First-principles data

anatase TiO2 with 4 Sb for Ti and 1 Ti vacancy in 12 formula units (lowest arrangement found, stress-free, space group P1, the ideal anatase cell's axes a ≤ b) was studied in DFT (LDA) (remark: not checked against measurements; includes local shifts around the defects), where its mean polar displacement of Ti along a equals 0.018 Å, its mean polar displacement of Ti along b equals 0.021 Å, its mean polar displacement of Ti along c equals 0.003 Å and its ionic polarization from formal charges equals 2.9 μC/cm².

Within DD-PBE0 on HSE06 geometries, Mo on Ga's site in wurtzite GaN [P63mc] (charge +2, spin 1/2, about Cs symmetry, nucleus: Ga with 4 N at 1.93 to 2.03 Å, 3.26 Å from the atom with the most spin, mean of 2 alike) is found to have a quadrupole coupling eQVzz/h of ⁶⁹Ga of 25.9 MHz and a net spin on the atom (in its Voronoi cell) of 0.010 electrons.

Within hybrid DFT (HSE06), a Cl-for-O substitution paired with a F-for-O substitution (Cl(O)–F(O)) in monoclinic zirconium(IV) oxide [P2₁/c, no. 14] (charge +1, spin 1/2, on the O site with 3 Zr at a mean 2.09 Å and the O site with 3 Zr at a mean 2.09 Å, about C1 symmetry, nucleus: Zr with 7 O at 2.05 to 2.28 Å, 3.18 Å from the atom with the most spin) (remark: hardly checked against measurements for such a metal; the orbital term is left out, and may be large; the isotropic part lacks core polarization) is found to have an axial ⁹¹Zr hyperfine coupling b (A∥ = a + 2b) of -3.90 MHz.

Within PW6B95-D3(BJ)//ωB97X-D3(BJ), the product complex of the vapor-phase ligand redistribution RhCl(PF₃)₂ + Al(C₂H₅)₃ → Rh(C₂H₅)(PF₃)₂ + Al(C₂H₅)₂Cl (2S+1 = 1) (remark: not checked against measurements) is found to have an enthalpy at 298 K relative to the separated reactants of -201.0 kJ/mol.

SiGe (space group F-43m) doped with 7.3×10²⁰ cm⁻³ O occupying 3.12% of the Ge sublattice (ordered alloy, periodic array of neutral dopants, at the undoped r2SCAN lattice, site symmetry mm2, no spin-orbit coupling) was studied in TASK on r2SCAN geometries (remark: not checked against measurements), where its shift on doping of the fourth-lowest level into which the valence band edge splits equals 0.793 eV and its spectral weight of the fourth-lowest level into which the valence band edge splits equals 13 %.

Within DFT (r2SCAN), (10-11) cleavage of lithium metaniobate (LiNbO₃) [R3c, no. 161] (LiNbO₃-type, corrugated cut, interdigitation depth 0.60 Å, O outermost on each side) (remark: not checked against measurements; this cut was chosen for its relaxed work, and a flat one may break fewer bonds) is found to have a peak traction (in rigid separation) of 27.2 GPa and an opening at the peak traction of 0.66 Å.

A C atom (bonded to O and W; one of 3 alike) of intact adsorbed W(CO)6 on bare Co(0001) slab (adsorbate coverage of 1.19 per nm²) was studied in PBEsol ΔSCF on r2SCAN+rVV10 geometries (remark: its lab check passed, but had no case like this; at best metastable, as a reacted form is lower), where its core-level C 1s binding energy (from the Fermi level, calibrated to one measured line) equals 285.78 eV.

Within PBE0-D3(BJ)/SMD//B3LYP-D4, the aqueous cleavage of the Si-Ge bond of SiF3-Ge(GeH3)3 (a cluster model of SiGe) by OH⁻ (3 further explicit waters, etchant at 1 mol/L, associative path) (remark: this method missed its lab check; rough, as its top isn't a saddle; ωB97M-V's barriers for Ge and SiGe are far above those from measured etch rates) is found to have a Gibbs energy barrier at 25 °C (largest rise from the reactants or any minimum reached first) of 41.0 kJ/mol and a log10 of the Eyring rate per bond in s⁻¹ (25 °C, 1 mol/L of etchant) of 5.6.

In2O3 (Ia-3) with Se on 2.08% of the O sites (9.5×10²⁰ cm⁻³) (periodic array of neutral dopants, at the undoped r2SCAN lattice, no spin-orbit coupling) was studied in DFT (r2SCAN) (remark: not checked against measurements), where its computed mean energy of the second-lowest impurity band in the gap (above the valence band edge) equals 0.71 eV, its computed bottom of the second-lowest impurity band in the gap (above the valence band edge) equals 0.69 eV, its computed top of the second-lowest impurity band in the gap (above the valence band edge) equals 0.73 eV, its filling of the second-lowest impurity band in the gap equals 100 %, its share on Se of the second-lowest impurity band in the gap equals 29 % and its share on Se's neighbors of the second-lowest impurity band in the gap equals 7 %.

Within r2SCAN+rVV10//rev-vdW-DF2, the reaction Ir(EtCp)(cod)* + O* → Ir(cyclo[CCH2CH2CHCHCH2CH2CH])(EtCp)* + OH* on Ir(211) (cod: 1,5-cyclooctadiene) (remark: the same calculation in rev-vdW-DF2 missed its lab check; an adsorbate's ring lies on the surface, and has nearly left its metal; the barrier may be far too high, as the path may not begin at the reactant's lowest pose) is found to have an activation barrier from the separately adsorbed reactants of 1.06 eV.

one water molecule incorporated either molecularly or dissociatively (two OH) in amorphous InZnO of composition In:Zn = 5:1 (at a site beside a void where it rests at charge 0 as two hydroxyls, with O bonded to Zn at 2.00 Å, In at 2.27 Å, In at 2.28 Å, and O bonded to Zn at 2.10 Å, In at 2.20 Å, In at 2.22 Å) was studied in DD-PBE0 (remark: a learned potential made the glass; not checked against measurements, and a related check on crystals missed; one site in one model; includes a lasting rearrangement of the glass), where its energy as two hydroxyls less that as the whole molecule equals -0.75 eV.

A Si-for-Ga substitution paired with a missing In atom (Si(Ga)–v(In)) in indium gallium zinc oxide (InGaZnO₄) [P2/m, no. 10] (cation-ordered, 6-fold O-coordinated In site at a mean 2.19 Å, total moment 1 μB (charge +1) and 2 μB (charge 0), metastable at charges +1 and 0) was studied in HISS + one-dimensional multiphonon theory with HSE06 coupling (remark: the same atoms are lower as another defect; may be a broken-symmetry spin state; one charge is never the lowest (negative U); from an extrapolated curve; such values missed their lab check badly, and real capture can be far faster), where its direct multiphonon capture cross-section at 300 K (hole capture at charge 0) equals 7e-16 cm².

An O atom (bonded to 1 Ga and 3 Zn; 3.67 Å from the defect) at an O vacancy with one H 4.2 Å away (charge -1; as H on metal; the missing O was bonded to 1 In and 3 Zn; the metals nearest to the vacant site are Ga at 1.5 Å, In at 1.8 Å, Zn at 2.5 Å, Zn at 2.6 Å and Zn at 3.3 Å) in amorphous oxide with a metal composition of In:Ga:Zn = 1:1:4 was studied in DFT (r2SCAN) (remark: not checked against measurements; a learned potential made the glass; metals trap two of the electrons, and in HSE06 such forms are almost never as stable as charge +1; without the cell's charged background, about 0.2 eV higher per unit of positive charge; with the core hole its sign may differ), where its initial-state O 1s binding-energy shift (relative to its element's mean in the defect-free film) equals -0.84 eV and its initial-state O 1s binding-energy shift (relative to the same atom without the defect) equals -0.45 eV.

gaseous SiCl2(PH3) (name: dichloro(phosphine)silicon) was studied in G0W0@ωB97X-D3(BJ)//ωB97X-D3(BJ) (remark: not checked against measurements), where its binding energy of occupied level 9 (counted from the highest, with levels of like energy grouped) equals 22.6 eV, its binding energy of occupied level 10 (counted from the highest, with levels of like energy grouped) equals 24.2 eV and its binding energy of occupied level 11 (counted from the highest, with levels of like energy grouped) equals 25.0 eV.

An Al-for-Hf substitution paired with an Al-for-Hf substitution (Al(Hf)–Al(Hf)) in hafnium zirconate (HfZrO₄) [Pc, no. 7] (polar orthorhombic phase, Hf and Zr in alternate (001) planes, charge -1, spin 1/2, about C1 symmetry, nucleus: Zr with 7 O at 2.05 to 2.35 Å, 3.52 Å from the atom with the most spin) was studied in DD-PBE0 on HSE06 geometries (remark: this charge is never the stable one; the isotropic part is numerically unsure by about 3 MHz; the isotropic part lacks core polarization), where its isotropic ⁹¹Zr hyperfine coupling a equals 2.95 MHz.

Within r2SCAN+rVV10, SiH₃(NiPr₂) bound to hydroxylated bixbyite-phase In₂O₃(111), areal density of bridging OH 3.4/nm² (coverage 0.56 per nm², reacted: split into SiH2 (on O) and C6H15N (unbound), 1 Si-H and 1 Si-N bonds opened and 1 N-H bond formed) (remark: not checked against measurements; electrons probably enter the slab's conduction band, so it's sensitive to the cell and method; other products may be lower) is found to have a reactive adsorption energy from the gas (negative if exothermic) of -2.01 eV.

Within DFT (r2SCAN), cubic SrTiO₃ (Pm-3m) with W at 3.7% of the Ti positions and a dopant density of 6.2 × 10²⁰ /cm³ (periodic neutral impurities, r2SCAN lattice of the undoped host, spin-orbit coupling neglected) (remark: the same calculation in HSE06 missed its lab check) is found to have a computed change in the band gap on doping (between the host-like band edges) of 0.026 eV.

interstitial oxygen close to the interface between HfO₂ and GaN(0001) (0.5 Å into the GaN from interface 1, the Ga face, (0001), of GaN against HfO2, bonded to 4 Ga at charge +1, bonded to 1 Ga + 1 Hf + 1 N at charge 0) was studied in TASK (remark: one site in one model; includes a wider rearrangement of the stack; the defect moves or rebonds away from this site; its depth differs with its charge; the same calculation in HSE06 missed its lab check), where its transition level above valence band of GaN (+1/0) equals 0.97 eV.

Within rev-vdW-DF2//r2SCAN+rVV10, the reaction SiH2(g) + Cl* → SiH2Cl* (insertion in a surface bond) at a surface Ge atom on Ge(001) surface with a 2×1 surface unit cell and Cl termination (2.56 nm² supercell) (remark: not checked against measurements; a barrierless path may exist; a lower path may exist; other bonds change too) is found to have an activation barrier (from the start of the path) of 0.97 eV and a reverse barrier of 2.19 eV.

Within DFT (r2SCAN), nitrogen on the oxygen site near the Al₂O₃/Al₀.₂₅Ga₀.₇₅N(0001) interface (0.7 Å inside the amorphous Al₂O₃ from interface 1, where it meets the Ga face (0001) of Al₀.₂₅Ga₀.₇₅N, site with bonds to 2 Al and 1 Ga) (remark: one site in one model; the same calculation in HSE06 missed its lab check) is found to have a transition level above valence band of Al0.25Ga0.75N (0/-1) of 1.90 eV.

An Al-for-Si substitution paired with an Al-for-Si substitution (Al(Si)–Al(Si)) in 3C-carborundum [F-43m, no. 216] (3C polytype, charge -1, spin 1/2, about C2v symmetry, nucleus: Al with 4 C at 1.96 to 2.01 Å, part of the defect, 2.01 Å from the atom with the most spin, mean of 2 alike) was studied in r2SCAN on HSE06 geometries (remark: the isotropic part lacks core polarization), where its isotropic ²⁷Al hyperfine coupling a equals -20.5 MHz and its axial ²⁷Al hyperfine coupling b (A∥ = a + 2b) equals 7.67 MHz.

Within PBEsol + Kubo-Greenwood, a random distribution of Mg on the Ti sublattice of titanium disilicide (TiSi₂) [Fddd, no. 70] (2.9 defects per 100 lattice sites, i.e. 9% of the Ti sublattice, static lattice, directionally averaged) is found to have a residual resistivity of 74.4 μΩ cm and a residual resistivity per defect concentration of 26 μΩ cm per % of sites.

Within harmonic transition-state theory on optB88-vdW//rev-vdW-DF2, the dissociation of adsorbed HCHO into adsorbed CH₂ and O on C₆H₆-precovered Mo(110) (1.7 C₆H₆ per nm²) (supercell area of 1.75 nm²) (remark: the same calculation in rev-vdW-DF2 missed its lab check on clean surfaces' barriers; any barrier to entering the layer is left out) is found to have a log10 of the reaction probability per collision from the gas (300 °C, if the layer doesn't block it) of 0.0.

Within hybrid DFT (HSE06), an O atom (bonded to 2 Si at 1.60 to 1.71 Å with an angle of 140°; 3.0 Å from the defect's centre; 1.8 Å into the amorphous SiO2 from the interface) at interstitial O (charge -1; spin moment 1 μB; 4.1 Å into the amorphous SiO2 from the interface) in a stack of SiO₂-on-Si(001) system compressed by 1.5% along both in-plane axes (remark: one small model of the interface; includes a wider rearrangement of the stack; atoms move off their sites; a lower structure may be missing) is found to have an intrinsic-atomic-orbital (IAO) charge of O (ground state) of -0.94 e.

Within r2SCAN-D4//ωB97X-D3(BJ), gaseous MoCl5(OSiMe3) (name: pentachloro(trimethylsiloxo)molybdenum) (remark: not checked against measurements) is found to have a vertical ionization energy of 9.66 eV, a vertical electron affinity of 3.65 eV, an adiabatic electron affinity of 4.04 eV and an anion vertical detachment energy of 4.06 eV.

Within HSE06-D3(BJ)//r2SCAN+rVV10, the reaction GaCl2* + H* → GaCl* + HCl(g) (elimination from an adsorbed fragment; the group's Cl leaves with the other site's H) at two bonded surface atoms (Al-H and N-GaCl2) on otherwise clean AlN(10-10) (1.23 nm² cell) (remark: not checked against measurements; the products lie above the transition state; the saddle covers only part of the step; the surface rearranged as it relaxed) is found to have an activation barrier of 0.12 eV and an overall barrier (largest rise from any state to a later one, desorption included) of 2.24 eV.

Within HSE06 ΔSCF on r2SCAN geometries, an O atom (neighbours Ga at 1.81 Å (which has 4 O), Zn at 1.92 Å (4 O), Zn at 2.01 Å (4 O); 3.58 Å from the defect) at an O vacancy holding one H (charge -1; as H on metal; the missing O was bonded to 2 Ga and 2 Zn; nearest metals Ga at 1.7 Å, Zn at 2.1 Å, Ga at 2.3 Å, Zn at 2.4 Å and Zn at 2.8 Å) in amorphous Ga-Zn-O with Ga:Zn = 1:1 (remark: not checked against measurements; a learned potential made the glass; it may ionize in a larger cell; metals trap two of the electrons; without the cell's charged background, about 0.2 eV higher per unit of positive charge) is found to have a core-level O 1s binding-energy shift (relative to its element's mean in the defect-free film) of -0.67 eV.

Within r2SCAN+rVV10, the band of the O-H stretch of OH bonded to Si (one mode per cell) at the reacting site before the step O-SiMe3* + Si2Cl6 → O-Si(SiCl3)Cl2* + SiMe3Cl (earlier: SiMe3(NMe2) binds at O-H and loses NMe2 as HNMe2; SiCl3 = trichlorosilyl) on hydroxylated (101) face of α-cristobalite SiO₂ with 4.9 OH nm⁻² present as single silanols (1.6 nm² surface cell) (remark: such values missed their lab check in r2SCAN+rVV10) is found to have a harmonic wavenumber of 3783 cm-1, an anharmonic wavenumber (Morse estimate) of 3594 cm-1 and a harmonic wavenumber with D in place of H of 2755 cm-1.

Within ωB97M-V//ωB97X-D3(BJ), the gas-phase oxidative addition Mo(EtCp)2 + CH4 → MoH(EtCp)2(CH3) (remark: this method missed its lab check on activation energies) is found to have an activation enthalpy at 298 K (from separated reactants, triplet path) of 169.4 kJ/mol.

Within DFT (r2SCAN), an O-for-F substitution paired with an O-for-F substitution (O(F)–O(F)) in calcium difluoride (CaF₂) [Fm-3m, no. 225] (most stable configuration of each charge state) (remark: not checked against measurements) is found to have a transition level above valence band (+1/0) of 3.15 eV, a pressure coefficient of the transition level's height above the valence band (+1/0) of -28 meV/GPa and a pressure coefficient of the transition level's depth below the conduction band (+1/0) of 95 meV/GPa.

Within DFT (r2SCAN), Si at an Nb site in a-NbN (sample mean, one value per site) (remark: not checked against measurements; a learned potential made the glass) is found to have a substitution energy (against bulk Si and bulk Nb) of 1.99 eV.

Within DFT (r2SCAN), a C-for-B substitution paired with a S-for-N substitution (C(B)–S(N)) in boron nitride (BN) [F-43m, no. 216] (most stable configuration of each charge state) (remark: not checked against measurements) is found to have a relaxation volume (charge +1, Fermi level at the valence band top) of 9.6 Å³, a relaxation volume (charge +1, Fermi level at the conduction band bottom) of 10.2 Å³, a slope of the formation energy with tensile biaxial strain in the (001) plane (charge +1, Fermi level at the valence band top) of -371 meV/%, a slope of the formation energy with tensile strain under uniaxial stress along [110] (charge +1, Fermi level at the valence band top, minimum over orientations) of -227 meV/% and a slope of the formation energy with tensile strain under uniaxial stress along [110] (charge +1, Fermi level at the valence band top, maximum over orientations) of -146 meV/%.